Simulation summary

1. O solute at the bcc Mo Σ5 (001) twist grain boundary, 0.99 nm² per solute atom: DFT-PBEsol (remark: the same calculation in r2SCAN missed its lab check) min E_seg vs. interstitial solute in bulk Mo (E_seg < 0: segregation favored) -2.57 eV
2. N at the coincidence interface of Mo(110) with N-terminated TiN(111), one solute per 0.98 nm² of interface, lattice-matched at 14:13 surface cells with a 0.8° twist, mismatch strain of 0.2% and -2.7% taken up by TiN: RPBE (remark: not checked against measurements; an idealized interface, with no sites tried inside the TiN) min E_seg vs. interstitial solute in bulk Mo (E_seg < 0: segregation favored) -1.60 eV